First-principles data

Compound	Space group	Functional	Volume [Å³ per atom]
Al₆MgLi	#225	DFT (PBEsol)	16.8